Formula & Case & Theory & Remark & Average ion-clamped dielectric constant ε$_∞$ \\
\hline
ZrO$_2$ in the tetragonal P42/nmc structure with Mg replacing 3.12% of the cations, charge-balanced by vacancies on 1.56% of the O sites & clamped to the polar phase's (111) plane at -2% biaxial strain, in its own lowest orientation, one quasi-random Zr31MgO63 cell & r2SCAN+rVV10 & not checked against measurements & 5.02 \\
tetragonal (P42/nmc) Hf0.5Zr0.5O2 & clamped to the polar phase's (001) plane at 0% biaxial strain, in its own lowest orientation, one quasi-random Hf16Zr16O64 cell & r2SCAN & not checked against measurements & 4.89 \\
polar orthorhombic (Pca21) ZrO2 with Y on 6.25% of the cation sites, Ge on 3.12% of the cation sites and compensating vacancies on 1.56% of the O sites & stress-free, one quasi-random Zr29Y2GeO63 cell & r2SCAN+rVV10 & not checked against measurements & 4.94 \\
Si-doped monoclinic Hf$_{0.5}$Zr$_{0.5}$O$_2$ (P21/c) with 6.25% of cation sites substituted & stress-free, one quasi-random Hf15Zr15Si2O64 cell & r2SCAN+rVV10 & not checked against measurements & 4.62 \\
tetragonal (P42/nmc) HfO2 with La on 12.5% of the cation sites and compensating vacancies on 3.12% of the O sites, with the dopants clustered on neighbouring sites & stress-free, Hf28La4O62 cell & HSE06 & not checked against measurements; the tetragonal cell is distorted, and is tetragonal only on average & 4.35 \\
sub-stoichiometric tetragonal ZrO$_2$ (P42/nmc) with 3.12% uncompensated vacancies on O sites & clamped to the polar phase's (111) plane at -2% biaxial strain, in its own lowest orientation, Zr32O62 cell & r2SCAN+rVV10 & not checked against measurements & 5.55 \\
Fe-doped m-ZrO$_2$ (P21/c), 6.25 cat% Fe, with 1.56% compensating O vacancies & stress-free, one quasi-random Zr30Fe2O63 cell & LDA & not checked against measurements & 5.45 \\
HfO$_2$ in the tetragonal P42/nmc structure with Co replacing 6.25% of the cations, charge-balanced by vacancies on 3.12% of the O sites & stress-free, one quasi-random Hf30Co2O62 cell & HSE06 & not checked against measurements; the tetragonal cell is distorted, and is tetragonal only on average & 4.37 \\
P42/nmc tetragonal Hf$_{0.5}$Zr$_{0.5}$O$_2$ containing 12.5% lanthanum and 12.5% tantalum on the metal sites & stress-free, one quasi-random Hf12Zr12La4Ta4O64 cell & r2SCAN & not checked against measurements; the tetragonal cell is distorted, and is tetragonal only on average & 4.85 \\
tetragonal (P42/nmc) Hf0.5Zr0.5O2 with Mg on 6.25% of the cation sites and compensating vacancies on 3.12% of the O sites & clamped to the polar phase's (111) plane at 0% biaxial strain, in its own lowest orientation, one quasi-random Hf15Zr15Mg2O62 cell & r2SCAN+rVV10 & not checked against measurements; the tetragonal cell is distorted, and is tetragonal only on average & 4.78 \\
polar orthorhombic (Pca21) Hf0.5Zr0.5O2 with Eu on 6.25% of the cation sites and compensating vacancies on 1.56% of the O sites & stress-free, one quasi-random Hf15Zr15Eu2O63 cell & r2SCAN & not checked against measurements & 4.82 \\
ZrO$_2$:Y,Ta (12.5 and 12.5 cat%, respectively) in the monoclinic P21/c phase & stress-free, one quasi-random Zr24Y4Ta4O64 cell & r2SCAN & not checked against measurements & 4.83 \\